formula, space group, system, lab value, functional, result
CeH2LiN, Cmcm, -, -, r2SCAN+rVV10, mean atomic volume 12.3 Å³/atom
Nb7YZn2, P4/mmm, -, -, r2SCAN, "line resistivity at 8 nm linewidth and 300 K (square cross-section, r2SCAN) 61.1 μΩ·cm"
BHO2, Cc, -, BHO2 (phase not stated): formation enthalpy -794.25 kJ/mol (298.15 K), r2SCAN, formation enthalpy -1.95 eV/atom
CaMgNiAl3, Cmcm, -, -, r2SCAN, formation enthalpy -0.39 eV/atom
ClF4H4K, C2, -, -, r2SCAN+rVV10, mean atomic volume 12.4 Å³/atom
Br4CdLi2, I-42m, -, -, r2SCAN+rVV10, mean atomic volume 28.0 Å³/atom
Ca2Pt2Al, C2/c, "wavelength: 633, thickness: 10", -, PBEsol, "CIELAB chroma 8; total solar absorptance of a smooth, flat surface 42 %; visible light transmission (VLT) at 10 nm film thickness 30 %; width of the photon-energy interval showing hyperbolic behaviour 0.00 eV; reflectance contrast between polarisations at 633 nm 23 points; average C_abs/V of a small sphere in water (λ = 400–700 nm) 23.4 μm² per μm³"
Br2HTl, I4/mcm, -, -, r2SCAN+rVV10, net spin moment 0.00 μ_B/atom
BiNb2O7Rb, Pmc21, -, -, HSE06, εs 25.7
NPbY3, Pm-3m, -, -, PBEsol, line resistivity at 8 nm linewidth and 300 K (square cross-section) 54.6 μΩ·cm
O6OsPbTl2, R-3, -, -, r2SCAN, density ρ 9.72 g/cc; decomposition energy ΔEd (compound minus competing phases) 55 meV per atom; E_coh 4.22 eV/atom
CuGe2InP4, I-4, -, -, r2SCAN, formation enthalpy -0.20 eV/atom
Br6CaInLa, P-6, -, -, HSE06, calculated smallest valence-to-conduction band separation at the same k-point 3.50 eV
CGa6SiTi2, R-3m, -, -, PBEsol, density ρ 5.90 g/cc; density of states at the Fermi level 0.36 per eV per atom
FeLa2O6V, P21/c, -, -, r2SCAN+U, calculated energy band gap 0.56 eV
GaO4Sb, I41md, -, -, r2SCAN+rVV10, net spin moment 0.00 μ_B/atom